Q: What does r2SCAN give for GaLiKCsF6 (space group P42/mmc)?
A: The computed least direct gap is 7.27 eV.

Task: estimate the HSE06 result for Ti3K2O7 (space group P21/m).
Answer: computed least direct gap 4.83 eV

Task: estimate the HSE06 result for Na2ZnSe2O6 (space group R-3).
Answer: computed least direct gap 5.83 eV

Task: estimate the HSE06 result for PbMn2As2 (space group P-3m1).
Answer: computed least direct gap 1.34 eV